Simulation summary

Sr5TaN4F2 (#38) by DFT-r2SCAN → m_e* (DOS) 1.4 m0, effective density of states in the conduction band at room temperature 4.3e+19 cm⁻³, energy difference from the first conduction band to the next with the same spin 0.35 eV, valence-band hole effective mass 1.5 m0, m_dh* 1.6 m0, N_v at room temperature 5e+19 cm⁻³